DFT (LDA) run on thorium diantimonide (P4/nmm, tetragonal), (110)-plane biaxial strain: +0.75% finished: density of states within about 0.2 eV of the Fermi level = 0.393 states/eV per atom
DFT-PBE run on NbMn2Al (Fm-3m), +0.5% biaxial strain in the (001) plane finished: density of states within about 0.2 eV of the Fermi level = 0.763 states/eV per atom, mean Fermi velocity = 2.271 10⁵ m/s, spin polarisation near the Fermi level = -97.53 %, largest spin moment on one atom = 1.184 μB, energy relative to the unstrained cell = 0.569 meV/atom, mean in-plane stress, positive in tension = 1.507 GPa
DFT (LDA) run on AgRu₃Nb₂ (R3̄m, rhombohedral) finished: density of states within about 0.2 eV of the Fermi level = 1.630 states/eV per atom
DFT-PBEsol run on CuIr (C2/m, monoclinic) finished: density of states within about 0.2 eV of the Fermi level = 1.276 states/eV per atom
rev-vdW-DF2 run on ReSnS₃Se (P3m1, trigonal) finished: density of states within about 0.2 eV of the Fermi level = 0.476 states/eV per atom, spin polarisation near the Fermi level = 61.56 %, largest spin moment on one atom = 0.809 μB
DFT (r2SCAN) run on L12 LiAu₃ (remark: doubtful) finished: density of states within about 0.2 eV of the Fermi level = 0.244 states/eV per atom, mean Fermi velocity = 8.472 10⁵ m/s
DFT-PBEsol run on Ni₄HfSrSi₄ (C2/m, monoclinic), (010)-plane biaxial strain: -3% finished: density of states within about 0.2 eV of the Fermi level = 0.584 states/eV per atom, mean in-plane stress, positive in tension = -8.975 GPa
rSCAN run on RuPbAs₂ (R3m, rhombohedral), at 4 gigapascals finished: density of states within about 0.2 eV of the Fermi level = 0.689 states/eV per atom, mean Fermi velocity = 4.254 10⁵ m/s